## hydroxylated monoclinic HfO2(-111), with 2.3 terminal OH and 2.3 bridging OH per nm², band of the skeletal bend at C bonded to two C and N (mixed with the skeletal bend at CH bonded to two C; skeletal bend at Hf bonded to N and six O; the 3rd highest in wavenumber of 4 such; one mode per cell) at the reacting site after the step OH* + aniline → NHPh* + H2O, 1.3 nm² cell
r2SCAN+rVV10 results
remark: such values missed their lab check in r2SCAN+rVV10; the product may have lower forms
harm. freq.: 496 cm-1
harmonic freq. (deuterated, H → D): 449 cm-1

## all-amorphous SiO2-on-InGaZnO4 stack, O atom (bonded to 1 Si at 1.65 Å, 1 Ga at 1.96 Å and 1 Zn at 2.03 Å; 0.5 Å into the amorphous InGaZnO4 from the interface) in a stack
HSE06 ΔSCF results
remark: atoms' shifts narrowly missed their lab check; one small model of the interface
O 1s XPS peak shift towards higher binding energy from the average position inside the amorphous InGaZnO4: 1.32 eV

## CH3CHCH2/W(110) adsorption system
rev-vdW-DF2 results
remark: this method missed its lab check on binding energies
G_ads (harmonic), 10 Pa, 200 °C: -0.56 eV
G_ads (harmonic), 10 Pa, 300 °C: -0.29 eV
G_ads (harmonic), 10 Pa, 400 °C: -0.01 eV

## Rh (Fm-3m), In on Rh's site next to a vacancy of Rh, in the lowest form on its migration path
PBEsol results
remark: this method missed its lab check
lowest eigenvalue of the elastic dipole tensor (positive for lattice expansion): -1.2 eV
intermediate principal elastic dipole component (sign convention: positive = expansive): 1.4 eV
P1 (elastic dipole principal values ordered P1 ≥ P2 ≥ P3, positive for dilatation of the crystal): 2.8 eV

## gaseous SbCl4, name: antimony tetrachloride
binary-encounter-Bethe (BEB) theory on Hartree-Fock orbitals with an ωB97M-V threshold results
remark: not checked against measurements
total electron-impact ionization cross section at 70 eV: 15.5 Å²
total electron-impact ionization cross section at 100 eV: 14.8 Å²
total electron-impact ionization cross section at 200 eV: 11.4 Å²
total electron-impact ionization cross section at 500 eV: 6.50 Å²
total electron-impact ionization cross section at 1000 eV: 3.89 Å²

## a-SiO2 (4.1 OH/nm²), reaction OH* + toluidine → C7H8N* + H2O (toluidine = p-toluidine), 1.45 nm² cell, gas at 10 Pa
transition-state theory on rev-vdW-DF2//r2SCAN+rVV10 results
remark: not checked against measurements; one patch of a glass that a learned potential made; the slab has a lower form
EA (Arrhenius) for volatile product desorption at 250 °C: 0.38 eV
log10 of the desorption rate constant of the gaseous product in s⁻¹ at 250 °C: 12.0

## amorphous Si3N4 surface with 4.3 NH2 nm⁻² and 4.3 NH nm⁻², ethanol adsorbed, 1.16 nm² cell
optB88-vdW//r2SCAN+rVV10 results
remark: not checked against measurements; one patch of a glass that a learned potential made; the slab has a lower form
molecular E_ads, negative for exothermic adsorption: -0.90 eV

## RuCl(CO)3(a) → Ru(CO)3(a) + Cl(a) on the (110) face of CsCl-prototype RuSi terminated by both Ru and Si
r2SCAN+rVV10//rev-vdW-DF2 results
remark: the same calculation in rev-vdW-DF2 missed its lab check
activation energy (Ea) relative to the adsorbed reactant state: 0.65 eV

## freestanding (101)-oriented tetragonal ZrO2 (P42/nmc) thin film with a thickness of 5 cation layers, indexed on a 3.6 × 3.6 × 5.2 Å cell, with 1 NH3 taken up on each face per 45 Å² cell
one-shot HSE06 on r2SCAN+rVV10 orbitals and geometries results
remark: not checked against measurements; sensitive to the arrangement of H; the k-mesh can miss a band edge
electron affinity from the bulk CBM, averaged over both surfaces: 1.06 eV

## gas-phase reaction As(OiPr)3 → AsH(OiPr)2 + Me2CO
transition-state theory on PBE0-D3(BJ) results
remark: not checked against measurements
log10 of the high-pressure-limit unimolecular rate constant k∞ in s⁻¹ at 200 °C: -8.4
log10 of the high-pressure-limit unimolecular rate constant k∞ in s⁻¹ at 300 °C: -4.6
log10 of the high-pressure-limit unimolecular rate constant k∞ in s⁻¹ at 400 °C: -1.9

## Cu self-diffusion along the coincidence interface of Cu(111) with two sheets of graphene, matched at 12:13 surface cells, rotated by 16.1°, graphene strained by -1.5% and -1.5%
r2SCAN+rVV10 results
remark: the same calculation in r2SCAN missed its lab check; an idealized interface
Q ∥ [-101] (incl. any defect formation): 1.03 eV
Q ∥ [1-21] (incl. any defect formation): 1.03 eV
activation energy difference relative to bulk diffusion, along the easiest direction: -1.06 eV

## gaseous WOCl4(C2H4)⁺, doublet, rearranged, cation of: tetrachloro(ethylene)oxotungsten
ωB97X-D3(BJ) results
Hirshfeld charge on W: 0.73 e
Hirshfeld charge on O: -0.19 e
minimum Hirshfeld charge on a single Cl atom: -0.01 e
most positive Cl net atomic charge by Hirshfeld partitioning: 0.06 e
Hirshfeld spin density on W: 0.01
Hirshfeld spin density on O: 0.00

## the gas-phase reaction La(NMe2)3 → LaH(NMe2)2 + MeN=CH2
ωB97M-V//PBE0-D3(BJ) results
remark: not checked against measurements; the saddle lies below the separated products
one-step activation enthalpy at 298 K: 107.1 kJ mol⁻¹
Gibbs free energy of activation at 298 K and 1 bar (one step): 105 kJ mol⁻¹
Gibbs free energy of activation at 500 K and 1 bar (one step): 104 kJ mol⁻¹
Gibbs free energy of activation at 700 K and 1 bar (one step): 103 kJ mol⁻¹

## a-InGaZnO4 with 6.9 OH/nm², etch step *Ga + *OH + HF(g) + NH3(g) → *Ga-F + H2O(g) + NH3(g) (HF turning OH into H2O, with NH3 as the proton's relay, with its F going to Ga), 1.16 nm² cell
RPBE//r2SCAN+rVV10 results
remark: not checked against measurements; a higher saddle may lie on the way; one patch of a glass that a learned potential made; the product is barely a minimum; the saddle covers only a later part of the step; the saddle covers only part of the step; the surface is metastable, as it has a lower form
reverse activation barrier relative to the adsorbed products: 0.05 eV

## gaseous GeH2(SMe2)⁺, doublet, cation of: (dimethyl sulfide)dihydridogermanium
ωB97X-D3(BJ) results
zero-point vibrational energy: 2.533 eV

## Ge(001)-(2×1):H, reaction Sn (second layer) + Ge (top layer) → Sn (top layer) + Ge (second layer) (direct exchange between the top two layers; the two bonded atoms swap places directly, with no adatom or vacancy to help), 2.56 nm² cell
transition-state theory on RPBE//r2SCAN+rVV10 results
remark: not checked against measurements
lg(k/s⁻¹) at 300 °C: -2.9
lg(k/s⁻¹) at 400 °C: -0.3
lg(k/s⁻¹) at 500 °C: 1.6

## clean Cu(111), reaction HfCl4 → HfCl3* + Cl* at a full inhibitor layer of butylphosphonic acid (bound by BuPO3H2 → PC4H10O3* + ½ H2; 5.4 per nm²), less one molecule per cell,, 1.48 nm² cell, gas at 10 Pa
transition-state theory on r2SCAN+rVV10 results
remark: not checked against measurements; from a constrained structure, not a true saddle; the inhibitors move aside, over an unknown barrier; the reference layer relaxed to a lower form; the top may be a constrained point on the way into the layer; with estimated vibrations
log10 of the net rate per site in s⁻¹ at 150 °C, ignoring competing reactions: -5.7
log10 of the net rate per site in s⁻¹ at 250 °C, ignoring competing reactions: -4.7
log10 of the net rate per site in s⁻¹ at 350 °C, ignoring competing reactions: -4.0

## aqueous Si–Br bond cleavage in SiH3-Br by H2O with the assistance of HF, 3 further explicit waters, etchant at 1 mol/L, associative path
LC-ωPBE-D3(BJ)/SMD//B3LYP-D4 results
remark: this method missed its lab check
G(reactant complex) − G(separated reactants) at 25 °C: 30.4 kJ mol⁻¹
Gibbs free energy of the intermediate (adduct) relative to the separated reactants at 25 °C: 15.8 kJ mol⁻¹
G(TS2) − ΣG(isolated reactants) for Si–Br bond breaking with 2 H transfers at 25 °C: 17.9 kJ mol⁻¹
relative free energy of the product complex (PC) at 25 °C, with the sum of the isolated reactants set to zero: -5.1 kJ mol⁻¹

## a-In–Ga–Zn–O with cation ratio In:Ga:Zn = 1:1:4, O atom (bonded to 1 In and 3 Zn; 2.95 Å from the defect) at an O vacancy (charge +2; the missing O was bonded to 2 In and 2 Zn; nearest metals Zn at 2.4 Å, In at 2.4 Å, In at 2.4 Å, Zn at 2.9 Å and Zn at 3.4 Å)
HSE06 on r2SCAN geometries results
remark: such values missed their lab check; a learned potential made the glass
¹⁷O quadrupole coupling constant (C_Q): 2.31 MHz

## the gas-phase dissociative ionization e⁻ + ScCl3(AsH3) → ScCl2(AsH3)⁺ + Cl + 2 e⁻
CCSD(T)//ωB97X-D3(BJ) results
remark: not checked against measurements
thermochemical threshold at 0 K: 11.64 eV

## AlH(CH3)2F(ads) on IrAl(110) with Al/Ir termination
RPBE//rev-vdW-DF2 results
remark: the same calculation in rev-vdW-DF2 missed its lab check; a bond is so stretched that an adsorbate may be little more than its pieces; some starts fell apart, so it may be short-lived
formation energy relative to Al(s), CH4(g), HF(g) and H2(g): -1.48 eV

## GaAs(110), with one OH on each top Ga and one H on each top As, etch step *Ga + *AsH2 + HCl(g) → *Ga-Cl + AsH3(g) (HCl turning AsH2 into AsH3; once the site has reacted with 1 HCl), 1.35 nm² cell
HSE06-D3(BJ)//r2SCAN+rVV10 results
remark: not checked against measurements; a surface atom is also pulled from its site; the surface is metastable, as it has a lower form
ΔE (separated reactants → separated products): 0.41 eV
E(adsorbed products) − E(separated reactants): 0.15 eV

## wurtzite AlN (P63mc), C on N's site next to a vacancy of N, in its lowest form at each charge
DD-r2SCAN results
remark: not checked against measurements
(+/0) thermodynamic transition level above the valence band edge: 2.00 eV
pressure coefficient of the (+1/0) transition level relative to the valence band maximum: -21 meV/GPa
linear pressure coefficient of E_CBM − ε(+1/0): 65 meV/GPa

## the Σ11 (77-1)/(-5-57)[1-10] asymmetric tilt grain boundary in rock-salt MgO
HSE06 results
remark: not checked against measurements
grain boundary energy per unit area: 2.409 J/m²

## the reaction C2H4* + O* → CH2CH* + OH* on Ru(10-11)
rev-vdW-DF2 results
remark: not checked against measurements
reaction energy at infinite separation of the adsorbed species: 0.31 eV

## Si(111) capped by a monolayer of H, one on each topmost Si, etch step (*Si)Ge(OH)3 + HF(g) + H2O(g) → *SiH + GeF(OH)3(g) + H2O(g) (HF breaking the last Ge-Si back bond, with H2O as the proton's relay), 1.15 nm² cell
r2SCAN+rVV10 results
Ge-F separation at the saddle point (bond formed in the reaction): 1.89 Å
O-H separation at the saddle point (bond formed in the reaction): 0.99 Å
Si-H separation at the saddle point (bond formed in the reaction): 1.84 Å
F-H separation at the saddle point (bond broken in the reaction): 1.66 Å
O-H separation at the saddle point (bond broken in the reaction): 1.29 Å
Ge-Si separation at the saddle point (bond broken in the reaction): 2.80 Å

## bare Mo(110) surface relative to amorphous Ta2O5 with 4.7 OH nm⁻², initial uptake of MoCl5 after the inhibitor ethanol (100 Pa; a layer with a one-molecule gap in each cell wherever it stays), precursor at 10 Pa
transition-state theory on rev-vdW-DF2//r2SCAN+rVV10 (no better than guessing on published processes) results
remark: this method missed its lab check on sticking probabilities; first steps on ideal surfaces, not a film's selectivity; one patch of a glass that a learned potential made; the limits are for a further step that takes 1 s or no time; the slab has a lower form; this approach missed its lab check on selectivity; uptake on Mo(110) is rough; uptake on Ta2O5 is rough
log10 uptake-rate ratio, Mo(110) over Ta2O5, at 250 °C (lower bound): 3.4
log10 uptake-rate ratio, Mo(110) over Ta2O5, at 400 °C (lower bound): 3.7
upper bound of log_10(r_Mo(110)/r_Ta2O5), r = uptake rate, at 250 °C: 5.3
upper bound of log_10(r_Mo(110)/r_Ta2O5), r = uptake rate, at 400 °C: 5.0

## ABC-type thermal ALD of TiSi2 (A = TiCl4, B = SiHCl3, C = H2) on the Si-terminated C54-TiSi2(111) surface, doses: 10 Pa for 2 s then 100 Pa for 10 s then 100 Pa for 10 s, with 5 s purges
a mean-field microkinetic model on rev-vdW-DF2 (worse than guessing on published processes) results
remark: this model missed its lab check; saturation is unsure, as dense layers rebuild the surface; no growth of TiSi2, with solid TiCl3 favoured; that may be false, as this functional puts deposition too far uphill; the amount may depend on the film's assumed reach
net Si GPC at 100 °C: 0.00 atoms/nm²
net Ti GPC at 100 °C: 0.00 atoms/nm²

## 4H-CSi (P63mc), Au_C defect, 4H polytype, hexagonal (h) C site, charge +3, no free-carrier scattering, 1e20 defects/cm³
HSE06 (partly with r2SCAN force constants) + T-matrix and Boltzmann transport results
remark: the same calculation in r2SCAN missed its lab check on dopants that give free carriers; the defect's scattering is probably a little low; from a small supercell, whose images affect the defect strongly
phonon thermal conductivity normal to the c-axis at 300 K: 137 W/mK
lattice thermal conductivity along the c axis at 300 K: 126 W/mK

## gas-phase reaction InCl(NH2)2 → In(NH2)2 + Cl
r2SCAN-D4//PBE0-D3(BJ) results
remark: not checked against measurements
ΔH_diss(298 K) of the bond: 385.9 kJ mol⁻¹

## gas-phase dissociative ionization e⁻ + n-C4H10 → CH3CHCH2CH3⁺ + H + 2 e⁻, parent molecule: butane
ωB97M-V//ωB97X-D3(BJ) results
thermochemical threshold at 0 K: 11.23 eV

## P21/c monoclinic phase of Hf0.5Zr0.5O2 with Ca dopants on 6.25% of cation sites and W co-dopants on 6.25%, stress-free, one quasi-random Hf14Zr14Ca2W2O64 cell
r2SCAN+rVV10 results
average Born effective charge of Ca: 2.56 e
average Born effective charge of Hf: 5.21 e
average Born effective charge of Zr: 5.29 e
average Born effective charge of W: 6.84 e
average Born effective charge of O: -2.59 e